- lithium europium oxide LiEuO2 [#62]: r²SCAN calculated energy band gap 0.12 eV
- YGeI [P-3m1]: r²SCAN+rVV10 calculated energy band gap 0.00 eV